Simulation summary

According to PBEsol ΔSCF on HSE06+D3(BJ) geometries, an O atom (bonded to 2 Hf at 1.92 to 1.98 Å with an angle of 116°; 2.4 Å from the defect's centre; 1.2 Å into the amorphous HfO2 from the interface) at an O vacancy (charge +1; spin moment 1 μB; 3.2 Å into the amorphous HfO2 from the interface) in a stack of amorphous HfO2 on monolayer WS2 (remark: atoms' shifts narrowly missed their lab check; one small model of the interface; the mean of any spin-split line) has a core-level O 1s binding-energy shift (relative to the mean line inside the amorphous HfO2 without the defect) of -0.44 eV.
At the PBEsol ΔSCF on r2SCAN+rVV10 geometries level, an O atom (bonded to W, and to Ti of the surface) of intact adsorbed WOCl4 on bare TiN(100) (coverage 0.86 per nm²) (remark: not checked against measurements) shows a core-level O 1s binding-energy shift (relative to O bonded to W in gaseous WOCl4, after adding the adsorbate-free surface's work function) of -5.64 eV.
At the HSE06 ΔSCF on r2SCAN geometries level, an O atom (neighbours Zn at 2.07 Å (which has 4 O), In at 2.12 Å (6 O), In at 2.12 Å (6 O), Zn at 2.18 Å (4 O), Zn at 2.40 Å (5 O); 2.4 Å from the defect) at an O vacancy with one H 2.6 Å away (charge -1; as H on metal; the missing O was bonded to 3 In and 1 Zn; the metals nearest to the vacant site are In at 1.8 Å, Zn at 2.3 Å, In at 2.3 Å, In at 2.6 Å and Zn at 2.8 Å) in amorphous 2:1:3 indium-gallium-zinc oxide (remark: not checked against measurements; a learned potential made the glass; it may ionize in a larger cell; metals trap two of the electrons, and in HSE06 such forms are almost never as stable as charge +1; without the cell's charged background, about 0.2 eV higher per unit of positive charge) shows a core-level O 1s binding-energy shift (relative to its element's mean in the defect-free film) of -0.58 eV.
According to PBEsol ΔSCF on HSE06 geometries, an O atom (bonded to 3 Al at 1.79 to 1.83 Å; 3.2 Å from the defect's centre; 2.9 Å into the amorphous Al2O3 from the interface at the Ga face (0001) of Al0.25Ga0.75N) at a Ga dangling bond (backed by three N) with added F (charge 0; 0.2 Å into the Al0.25Ga0.75N from the interface at the Ga face (0001) of Al0.25Ga0.75N) in a stack of Al$_{2}$O$_{3}$ layer on the (0001) surface of Al$_{0.25}$Ga$_{0.75}$N (remark: atoms' shifts narrowly missed their lab check; one small model of the interface; the glass has partly ordered) has a core-level O 1s binding-energy shift (relative to the same atom without the defect) of -0.28 eV, an initial-state part of the O 1s shift (relative to the same atom without the defect) of -0.43 eV and a final-state (screening) part of the O 1s shift (relative to the same atom without the defect) of 0.15 eV.
According to r2SCAN ΔSCF, an O atom (bonded to 3 Al at 1.75 to 1.94 Å; 2.4 Å from the defect's centre; 3.0 Å into the amorphous Al2O3 from the electrode's outer plane) at an O vacancy (1.2 Å outside the electrode's outer plane) in a stack of amorphous Al2O3 between Mo(110) electrodes with 6.2 more O per nm² (remark: atoms' shifts narrowly missed their lab check; one small model of the interface; the stack has a lower, rebuilt form) has a core-level O 1s binding-energy shift (relative to the same atom without the defect) of -0.06 eV.
At the PBEsol ΔSCF on r2SCAN+rVV10 geometries level, an O atom (in C7H9O3Ru; bonded to O and C; one of 2 alike) of the adsorbed product of the step O-Ru(EtCp)* + O3 → O-Ru(EtCpO3)* (earlier: Ru(EtCp)(dmpd) binds at O-H and loses dmpd as Hdmpd; dmpd = 2,4-dimethylpentadienyl) on α-cristobalite SiO2(101) with 4.9 single silanols per nm² (coverage 0.61 per nm²) (remark: not checked against measurements; the product may have lower forms; less sure, as electrons probably drifted into a level that the hole pulls down) shows a core-level O 1s binding-energy shift (relative to O bonded to O in gaseous O3) of -2.71 eV.
According to r2SCAN ΔSCF, an O atom (neighbours Ga at 1.91 Å (which has 5 O), Ga at 1.92 Å (4 O), Ga at 1.96 Å (4 O); 2.16 Å from the defect) at an O vacancy (charge +2; the missing O was bonded to 3 Ga; nearest metals Ga at 1.9 Å, Ga at 2.4 Å, Ga at 2.7 Å, Ga at 3.0 Å and Ga at 3.2 Å) in non-crystalline Ga$_{2}$O$_{3}$ (remark: not checked against measurements; a learned potential made the glass; without the cell's charged background, about 0.2 eV higher per unit of positive charge) has a core-level O 1s binding-energy shift (relative to its element's mean in the defect-free film) of 0.67 eV.
According to HSE06 ΔSCF on r2SCAN geometries, the O atom (of those within 4 Å) whose 1s level changes most at an O vacancy (charge +2) in amorphous In-Ga mixed oxide with a molar In-to-Ga ratio of 1:5 (remark: not checked against measurements; a learned potential made the glass; without the cell's charged background, about 0.2 eV higher per unit of positive charge; some sites aren't minima in HSE06; most sites include a lasting rearrangement of the glass) has a core-level O 1s binding-energy shift (relative to its element's mean in the defect-free film, mean over 38 sites) of 0.43 eV, a core-level O 1s binding-energy shift (relative to its element's mean in the defect-free film, lowest of 38 sites) of -1.12 eV, a core-level O 1s binding-energy shift (relative to its element's mean in the defect-free film, highest of 38 sites) of 1.36 eV, a core-level O 1s binding-energy shift (relative to its element's mean in the defect-free film, mean over the 4 sites where it's bonded to 2 Ga) of -0.89 eV, a core-level O 1s binding-energy shift (relative to its element's mean in the defect-free film, mean over the 20 sites where it's bonded to 3 Ga) of 0.79 eV and a core-level O 1s binding-energy shift (relative to its element's mean in the defect-free film, mean over the 4 sites where it's bonded to 2 In and 2 Ga) of 0.71 eV.
According to LAK ΔSCF on r2SCAN geometries, an O atom (bonded to 1 Si at 1.65 Å, 1 Zr at 2.11 Å and 1 Hf at 2.12 Å; bonded to the added Si; 3.8 Å into the orthorhombic Hf0.5Zr0.5O2 from the electrode's outer plane that the polarization points away from) at Si on Zr's site (3.2 Å into the orthorhombic Hf0.5Zr0.5O2 from the electrode's outer plane that the polarization points away from) in a stack of o-Hf$_{0.5}$Zr$_{0.5}$O$_{2}$ layer with TiN(111) contacts on both sides and a surplus of 5.6 O atoms per nm² (remark: atoms' shifts narrowly missed their lab check; one small model of the interface; the oxide has a head-to-head domain wall; the shift's zero is unsure by a few tenths of an eV) has a core-level O 1s binding-energy shift (relative to the mean line 3 to 5.5 Å from the metal in the orthorhombic Hf0.5Zr0.5O2 without the defect) of 0.53 eV.
According to LAK ΔSCF on r2SCAN geometries, an O atom (of a hydroxyl; neighbours Zn at 2.05 Å (which has 5 O), In at 2.21 Å (5 O), In at 2.50 Å (7 O); H at 0.979 Å; 0.98 Å from the defect) at interstitial H (charge -1; as a hydroxyl; nearest metals Zn at 2.6 Å, In at 2.9 Å, In at 2.9 Å, Ga at 3.0 Å and In at 3.1 Å) in amorphous 3:1:1 indium-gallium-zinc oxide (remark: a learned potential made the glass; it may ionize in a larger cell; metals trap two of the electrons, and in HSE06 such forms are almost never as stable as charge +1; without the cell's charged background, about 0.2 eV higher per unit of positive charge) has a core-level O 1s binding-energy shift (relative to its element's mean in the defect-free film) of 0.45 eV.
At the HSE06 ΔSCF on r2SCAN geometries level, a hydroxyl's O at interstitial H (charge -1; with two electrons trapped on metals) in InGaZnO$_{4}$ in a low-density amorphous state at 4.75 g/cm³ (remark: a learned potential made the glass; without the cell's charged background, about 0.2 eV higher per unit of positive charge; some sites may ionize in a larger cell; some sites aren't minima in HSE06; some sites include a lasting rearrangement of the glass; most sites are probably less stable than at charge +1) shows a core-level O 1s binding-energy shift (relative to its element's mean in the defect-free film, mean over 34 sites) of 1.08 eV, a core-level O 1s binding-energy shift (relative to its element's mean in the defect-free film, lowest of 34 sites) of -0.16 eV and a core-level O 1s binding-energy shift (relative to its element's mean in the defect-free film, highest of 34 sites) of 2.10 eV.
According to r2SCAN ΔSCF on r2SCAN+rVV10 geometries, an O atom (bonded to C, and to Al of the surface) of intact adsorbed acetic acid on bare α-Al$_{2}$O$_{3}$ (1$\bar{1}$02) substrate (coverage 0.82 per nm²) (remark: not checked against measurements; at best metastable, as a reacted form is lower) has a core-level O 1s binding-energy shift (relative to O bonded to C in gaseous AcOH) of -1.12 eV, an initial-state part of the O 1s shift (relative to O bonded to C in gaseous AcOH) of 0.18 eV and a final-state (screening) part of the O 1s shift (relative to O bonded to C in gaseous AcOH) of -1.30 eV.
At the PBEsol ΔSCF on r2SCAN+rVV10 geometries level, an O atom (bonded to W, and to Ir of the surface) of intact adsorbed WOCl4 on bare Ir(111) (coverage 0.98 per nm²) (remark: not checked against measurements; partly dissociated, with a bond stretched by over 18%; at best metastable, as a reacted form is lower) shows a core-level O 1s binding-energy shift (relative to O bonded to W in gaseous WOCl4, after adding the adsorbate-free surface's work function) of -2.76 eV.
According to r2SCAN ΔSCF on HSE06 geometries, an O atom (bonded to 3 Hf at 2.05 to 2.37 Å; 5.3 Å from the defect's centre; 2.5 Å into the amorphous HfO2 from the interface) at interstitial H (charge -1; 1.8 Å into the amorphous SiO2 from the interface) in a stack of amorphous SiO$_{2}$ capped with amorphous HfO$_{2}$ (remark: atoms' shifts narrowly missed their lab check; one small model of the interface) has a core-level O 1s binding-energy shift (relative to the mean line inside the amorphous HfO2 without the defect) of 0.00 eV.
At the PBEsol ΔSCF on r2SCAN+rVV10 geometries level, an O atom (in CO; bonded to C) of reacted Mo(CO)6 (split into C5MoO5 (on N and Si) and CO (on N and Si)) on bare (0001) β-Si$_{3}$N$_{4}$ (coverage 0.67 per nm²) (remark: not checked against measurements; the surface is metastable, as it has a lower form; other products may be lower; less sure, as electrons probably drifted into a level that the hole pulls down) shows a core-level O 1s binding-energy shift (relative to O bonded to C in gaseous hexacarbonylmolybdenum) of -3.09 eV.
At the HSE06 ΔSCF level, an O atom (bonded to 2 Al at 1.69 to 1.70 Å with an angle of 137°; 3.1 Å from the defect's centre; 1.4 Å into the amorphous Al2O3 from the interface) at an O vacancy (charge 0; 1.0 Å into the amorphous Al2O3 from the interface) in a stack of Al2O3 on As-terminated In0.5Ga0.5As(001) (remark: atoms' shifts narrowly missed their lab check; one small model of the interface; the alloy is an ordered stand-in; includes a wider rearrangement of the stack) shows a core-level O 1s binding-energy shift (relative to the same atom without the defect) of -1.88 eV.